Simulation summary

zinc telluride (F-43m) by DD-RSH-CAM with spin-orbit coupling -> theoretical excess of the least direct gap over the band gap by DD-RSH-CAM 0.00 eV
calcite-type aluminum orthoborate (R-3c) by DD-RSH-CAM -> theoretical excess of the least direct gap over the band gap by DD-RSH-CAM 0.11 eV
HgZn3Se4 (P-43m) by DD-RSH-CAM with spin-orbit coupling -> theoretical excess of the least direct gap over the band gap by DD-RSH-CAM 0.00 eV
Cd2SnS4 (I-42m) by DD-RSH-CAM with spin-orbit coupling -> theoretical excess of the least direct gap over the band gap by DD-RSH-CAM 0.00 eV
Ag4SiSe4 (I-4) by DD-RSH-CAM with spin-orbit coupling -> theoretical excess of the least direct gap over the band gap by DD-RSH-CAM 0.58 eV
PbGe2I6 (R-3m) by DD-RSH-CAM with spin-orbit coupling -> theoretical excess of the least direct gap over the band gap by DD-RSH-CAM 0.00 eV
HgCd4Ga2Se8 (P2) by DD-RSH-CAM with spin-orbit coupling -> theoretical excess of the least direct gap over the band gap by DD-RSH-CAM 0.00 eV
tetraarsenic triselenide (Pnma) by DD-RSH-CAM with spin-orbit coupling -> theoretical excess of the least direct gap over the band gap by DD-RSH-CAM 0.00 eV
scheelite SrWO4 (I41/a) by DD-RSH-CAM with spin-orbit coupling -> theoretical excess of the least direct gap over the band gap by DD-RSH-CAM 0.00 eV
As2TeSe2 (C2/m) by DD-RSH-CAM with spin-orbit coupling -> theoretical excess of the least direct gap over the band gap by DD-RSH-CAM 0.15 eV
Sr2SiSe4 (Ama2) by DD-RSH-CAM with spin-orbit coupling -> theoretical excess of the least direct gap over the band gap by DD-RSH-CAM 0.00 eV
Ba3CdNb2O9 (P-3m1) by DD-RSH-CAM with spin-orbit coupling -> theoretical excess of the least direct gap over the band gap by DD-RSH-CAM 0.15 eV
Ag2CdSiSe4 (I-42m) by DD-RSH-CAM with spin-orbit coupling -> theoretical excess of the least direct gap over the band gap by DD-RSH-CAM 0.02 eV
AgAsS2 (R-3) by DD-RSH-CAM with spin-orbit coupling -> theoretical excess of the least direct gap over the band gap by DD-RSH-CAM 0.22 eV
AsS2 (P21) by DD-RSH-CAM with spin-orbit coupling -> theoretical excess of the least direct gap over the band gap by DD-RSH-CAM 0.00 eV
ZnBe2S3 (Fdd2) by DD-RSH-CAM with spin-orbit coupling -> theoretical excess of the least direct gap over the band gap by DD-RSH-CAM 0.00 eV
ThOS (P4/nmm) by DD-RSH-CAM with spin-orbit coupling -> theoretical excess of the least direct gap over the band gap by DD-RSH-CAM 0.00 eV
MgSi16O32 (P2/m) by DD-RSH-CAM -> theoretical excess of the least direct gap over the band gap by DD-RSH-CAM 0.04 eV
CsSbSe2 (P21/c) by DD-RSH-CAM with spin-orbit coupling -> theoretical excess of the least direct gap over the band gap by DD-RSH-CAM 0.26 eV
MgCdSi2As4 (I-4) by DD-RSH-CAM with spin-orbit coupling -> theoretical excess of the least direct gap over the band gap by DD-RSH-CAM 0.00 eV
praseodymium indate perovskite by DD-RSH-CAM (remark: 4f levels left out) -> theoretical excess of the least direct gap over the band gap by DD-RSH-CAM 0.00 eV
Ca3PbTi4O12 (Pm) by DD-RSH-CAM with spin-orbit coupling -> theoretical excess of the least direct gap over the band gap by DD-RSH-CAM 0.05 eV
HfOS (P213) by DD-RSH-CAM with spin-orbit coupling -> theoretical excess of the least direct gap over the band gap by DD-RSH-CAM 0.79 eV
BeSiP2 (I-42d) by DD-RSH-CAM -> theoretical excess of the least direct gap over the band gap by DD-RSH-CAM 0.00 eV
olivine-type LiScSiO4 by DD-RSH-CAM -> theoretical excess of the least direct gap over the band gap by DD-RSH-CAM 0.00 eV
CuCdGaS3 (Cm) by DD-RSH-CAM with spin-orbit coupling -> theoretical excess of the least direct gap over the band gap by DD-RSH-CAM 0.00 eV
barium dititanate (C2) by DD-RSH-CAM with spin-orbit coupling -> theoretical excess of the least direct gap over the band gap by DD-RSH-CAM 0.54 eV
tetragonal TlInTe2 (I4/mcm) by DD-RSH-CAM with spin-orbit coupling -> theoretical excess of the least direct gap over the band gap by DD-RSH-CAM 0.02 eV
GeSi2O6 (C2) by DD-RSH-CAM with spin-orbit coupling -> theoretical excess of the least direct gap over the band gap by DD-RSH-CAM 0.18 eV
Cd3Ga2Te6 (C2) by DD-RSH-CAM with spin-orbit coupling -> theoretical excess of the least direct gap over the band gap by DD-RSH-CAM 0.00 eV
BeZnSi2P4 (I-4) by DD-RSH-CAM with spin-orbit coupling -> theoretical excess of the least direct gap over the band gap by DD-RSH-CAM 0.00 eV
BaWTeO5F2 (P21/c) by DD-RSH-CAM with spin-orbit coupling -> theoretical excess of the least direct gap over the band gap by DD-RSH-CAM 0.00 eV